Calculations on an Al atom (bonded to 5 O at 1.79 to 1.98 Å; 0.8 Å into the amorphous Al2O3 from the interface) in a stack of bilayer of a-Al2O3 on top of a-In3GaZn2O8 with HSE06 hybrid DFT (remark: one small model of the interface) yield a ground-state Al partial charge from intrinsic atomic orbitals of 1.27 e. With HSE06 hybrid DFT, we obtain for an Al atom (bonded to 3 O at 1.73 to 1.79 Å; 1.9 Å from the defect's centre; 4.6 Å into the amorphous Al2O3 from the interface at the Ga face (0001) of Al0.25Ga0.75N) at an O vacancy (charge +1; spin moment 1 μB; 4.8 Å into the amorphous Al2O3 from the interface at the Ga face (0001) of Al0.25Ga0.75N) in a stack of Al2O3/Al0.25Ga0.75N(0001) (remark: one small model of the interface; the glass has partly ordered; atoms move off their sites) a ground-state Al partial charge from intrinsic atomic orbitals of 1.14 e.